DFT results

Within r2SCAN, ordered Mg0.125Hg0.875O (Cm, #8) is found to have an average distance from the Hg site to its 4 nearest neighbors of 2.320 Å.
Within HSE06, ordered Hg0.25Cd0.75Se0.25Te0.75 (Cm, #8) is found to have an average distance from the Hg site to its 4 nearest neighbors of 2.800 Å.
BeHg2Te2Se (Cm, #8) was studied in PBEsol, where its average distance from the Hg site to its 4 nearest neighbors equals 2.727 Å.
Within r2SCAN, Hg3Zn2CdSe3Te3 (Cm) is found to have an average distance from the Hg site to its 4 nearest neighbors of 2.734 Å.
Hg6S4SeTe (Cm, #8) was studied in r2SCAN, where its average distance from the Hg site to its 4 nearest neighbors equals 2.636 Å.
Within HSE06, Hg3Zn3S2Se4 (Cm, #8) is found to have an average distance from the Hg site to its 4 nearest neighbors of 2.608 Å.
Pb3Hg3S2Se4 (Cm, #8) was studied in r2SCAN, where its average distance from the Hg site to its 4 nearest neighbors equals 2.685 Å.
Within HSE06, HgCd5Se3Te3 (Pm) is found to have an average distance from the Hg site to its 4 nearest neighbors of 2.752 Å.